DFT (r2SCAN) gives Sc2HfPt9 (space group P4/mmm) a DOS(E_F) of 0.55 per eV per atom.
DFT (r2SCAN) gives Y2PtAg (space group P21/m) a DOS(E_F) of 0.59 per eV per atom.
DFT (r2SCAN) gives Ca2Pd3 (space group Immm) a DOS(E_F) of 0.31 per eV per atom.
DFT (r2SCAN) gives LaRu2Ga5 (space group Immm) a DOS(E_F) of 0.45 per eV per atom.
r2SCAN+rVV10 gives Au2RuF8 (space group P-1) a DOS(E_F) of 0.12 per eV per atom.
DFT (r2SCAN) gives CrMnAl24 (space group C2/m) a DOS(E_F) of 0.25 per eV per atom.
DFT (r2SCAN) predicts that YbMn2Ge2 (space group I4/mmm) has a DOS(E_F) of 0.48 per eV per atom.
DFT (r2SCAN) gives Y5Rh4Ir (space group P4/mmm) a DOS(E_F) of 0.40 per eV per atom.
DFT (r2SCAN) gives FeNiPd6 (space group P4/mmm) a DOS(E_F) of 0.87 per eV per atom.
DFT (r2SCAN) gives La2YSn7 (space group Cmmm) a DOS(E_F) of 0.39 per eV per atom.
DFT (r2SCAN) predicts that Y7Fe2Te2 (space group Imm2) has a DOS(E_F) of 0.34 per eV per atom.
DFT (r2SCAN) gives Co5PtAl6 (space group Cmmm) a DOS(E_F) of 0.21 per eV per atom.